Ba4CaSe5 in I4/mmm by PET-OMat-S+D3(BJ) (machine-learned potential) (remark: without LO-TO splitting) => highest-frequency Γ mode without LO–TO splitting 199 cm⁻¹
Al1 In1 Pd2 in P6$_3$/mmc by mBEEF => formation enthalpy -0.78 eV atom⁻¹